DFT results

Within r²SCAN, Sc4Ni3Rh in Pmmm is found to have an energy of formation of -0.61 eV/atom. Within r²SCAN, CaPaAsO2 in I4mm is found to have an energy of formation of -2.87 eV/atom. Within r²SCAN, CsKTeF6 in P3 is found to have an energy of formation of -2.63 eV/atom. Sc5ZrPt4 in P4/mmm was studied in r²SCAN, where its energy of formation equals -1.04 eV/atom.